DFT results

1. Ni(NO3)2 (nickel nitrate) (#205), temperature: 300: HSE proportion of heat-carrying phonon scattering due to 4-phonon interactions at 300 K (Peierls-Boltzmann equation, HSE06 hybrid functional) 39.3 %, phonon mean-free-path at a normalised accumulated thermal conductivity of 0.5 at 300 K (Peierls–Boltzmann equation, HSE06) 10.0 nm
2. ZnIn2SnP4 (#31): r²SCAN+rVV10 theoretical energy band gap 1.15 eV
3. MgCd2GeTe2Se2 (#160): r²SCAN+rVV10 with the gap of HSE06, with independent particles max. principal RI (λ = 1550 nm) 3.41
4. Heusler Ni2TaAl: r²SCAN+rVV10 incompressibility 216 GPa
5. Hg4Fe2In3Cr3O16 (#166), temperature: 300: r²SCAN+U four-phonon scattering fraction for heat-carrying modes at 300 K from the Boltzmann transport equation with r2SCAN+U 8.2 %, r2SCAN+U BTE phonon MFP at 50% thermal conductivity accumulation at 300 K 7.5 nm
6. CaAs2O6 (P-31m): r²SCAN+rVV10 cell volume per atom 11.4 Å³/atom
7. CaCu3O4 (#223): r²SCANh largest atomic magnetic moment 0.63 μB, volume magnetization μ0M 0.00 T, FM stabilisation energy against the most favourable competing order -61 meV per magnetic atom
8. KNaMgBr2Cl2 (#62): DD-r²SCANH with spin-orbit coupling DD-r2SCANH minimum direct gap minus fundamental gap 0.00 eV
9. WPd4 (#87): phonons alone in r²SCAN, at 300 K mean free path of conduction electrons at 300 K with the r2SCAN meta-GGA 5.5 nm
10. PbCuOSe (P4/nmm): r²SCAN, from the Fermi surface mean free-carrier plasma frequency ωpl 2.93 eV
11. CsTaMoReTe3 (#11): r²SCAN ΔHf -0.62 eV atom⁻¹
12. TlGaGeSiO6 (#88): HSE theoretical energy band gap 5.49 eV
13. YBi7Au4O18 (#1): r²SCAN incompressibility 62 GPa
14. In3S4 (#166): r²SCAN ΔHf -0.69 eV atom⁻¹
15. La8Ge10Si8O13 (P-3m1): r²SCAN ρ 5.20 g/cm3, energy relative to competing phases 78 meV/atom, E_coh per atom 5.71 eV atom⁻¹
16. K2IrTaO6 (#225), (210) surface plane: r²SCAN surface energy per unit area 1.18 J m⁻²